Simulation summary

According to DFT-r2SCAN, WMoP2As2 [Cm] (+2.25% biaxial strain in the (010) plane, other dimensions held) has a mean distance to the nearest neighbour of 2.386 Å, a shortest distance from As to its first shell of neighbours of 2.328 Å and a longest distance from As to its first shell of neighbours of 2.703 Å.

At the r2SCAN+D3(BJ) level, COS [R3m, #160] (3 GPa) shows a hole mass (harmonic mean over directions) of 2.626 m_e.

At the DFT-PBEsol level, LuBiAl2O6 [P4/mmm] (remark: doubtful) shows a hole mass (harmonic mean over directions) of 1.002 m_e.

According to DFT-PBEsol, V3Si5C8 [P3m1, #156] (at the lattice parameters of Ta3Si5C8) has a density of states within about 0.4 eV of the Fermi level of 0.411 states/eV per atom, a spin polarisation near the Fermi level of 20.68 % and a largest spin moment on one atom of 0.744 μB.

At the MACE-MPA-0 (machine-learned potential) level, ZnGa2SiO6 [P-6m2] (remark: doubtful: it includes the strain energy of another functional's geometry) shows a formation energy of -1.88 eV/atom.

At the DFT-PBEsol level, LiAlS2 (lithium aluminum sulfide) [R3m, #160] (remark: without LO-TO splitting) shows a highest zone-center phonon of 497 cm-1.

At the r2SCAN+D3(BJ) level, MoNbS4 (molybdenum niobium sulfide) [Pmma, #51] shows a formation energy of -1.16 eV/atom.

At the HSE06+D3(BJ) level, C6Br4F8N2O6 [P-1, #2] shows a formation energy of -0.74 eV/atom.

At the PET-MAD-S 1.6 (machine-learned potential) level, MgBeZn2Te4 (magnesium beryllium zinc telluride) [P3m1, #156] shows a lowest optical phonon at the zone centre (negative if imaginary) of 34.00 cm⁻¹.

At the DFT-r2SCAN level, NbRu2Li intermetallic [Fm-3m, #225] shows a density of states within about 0.2 eV of the Fermi level of 0.800 states/eV per atom, a mean Fermi velocity of 3.942 10⁵ m/s, a shear modulus (Hill average) of 64.44 GPa, a Young's modulus (Hill average) of 174.0 GPa, an elastic constant C11 of 287.9 GPa and an elastic constant C12 of 146.1 GPa.

According to DFT-HSE06, Ba6MgZn2In3 intermetallic [Immm, #71] has a calculated band gap of 0.00 eV.

According to DFT-r2SCAN, H6FeO3F3 [R3m] (remark: not the ground state) has a magnetic moment of 0.38 μB/atom.